## HgZnS2 (I-42d), Ga substituting for Zn, 1 in 8
DFT (PBEsol) results
substitution energy: 0.7 eV

## phenacite-type zinc germanate, Bi_Ge, 1 out of 6
HSE06 hybrid DFT results
remark: doubtful: it includes the strain energy of another functional's geometry
substitution energy: 4.3 eV

## LiRuBi2O6 (P21/c), Sn substituting for Bi, 1 in 8
r²SCAN+rVV10 results
remark: not the ground state; doubtful: it includes the strain energy of another functional's geometry
substitution energy: -0.8 eV

## Pt3IrCa2Si4 (C222, orthorhombic), Ti_Ca, 1 out of 6
DFT (PBEsol) results
substitution energy: 1.5 eV

## GaZr4C2P (P-6m2, hexagonal), Sn_Ga, 1 out of 4
r2SCAN meta-GGA results
substitution energy: -0.4 eV

## Cu2AgO4 (C2/c, monoclinic), Zn_Cu, 1 out of 8
r²SCAN+SOC results
remark: doubtful: it includes the strain energy of another functional's geometry
substitution energy: -0.7 eV

## Zn2CdSe3 (Cc, monoclinic), I_Se (site 3 of 3), 1 out of 18
HSE06 hybrid DFT results
remark: doubtful
substitution energy: 2.0 eV

## ReTaS4 (P-1, triclinic), Cl_S (site 3 of 4), 1 out of 24
rVV10 results
substitution energy: -0.4 eV

## Ga4CdP4S (Cm, monoclinic), Ge_Ga (site 2 of 4), 1 out of 12
r2SCAN meta-GGA results
substitution energy: 1.9 eV

## Sc4Sb2AsTe (P2/m, monoclinic), W_Sc (next to 2 As, 3 Sb and 1 Te), 1 out of 16
DFT-LDA results
remark: doubtful: it includes the strain energy of another functional's geometry
substitution energy: 4.5 eV

## Zr5Te6 (P-3m1, trigonal), Sn_Zr (site 4 of 4), 1 out of 15
HSE06 hybrid DFT results
remark: doubtful: it includes the strain energy of another functional's geometry
substitution energy: 2.8 eV

## Ni3RuSi4 (R3, rhombohedral), Ge_Si (next to 6 Ni, 1 Ru and 6 Si), 1 out of 16
PET-OMat-S (machine-learned potential) results
substitution energy: 0.6 eV

## Mg2Ni3As (R-3m), Zn substituting for Ni, 1 in 12
r2SCAN meta-GGA results
substitution energy: 0.5 eV

## A15 AlV3, Hg_Al, 1 out of 8
r2SCAN meta-GGA results
substitution energy: 1.3 eV

## Mn3SnN (Pm-3m), C substituting for N, 1 in 7
PET-OMat-S (machine-learned potential) results
substitution energy: 0.7 eV

## UH2O4 (Cmce), N substituting for O (2-fold site), 1 in 24
SevenNet-0 (machine-learned potential) results
substitution energy: 4.9 eV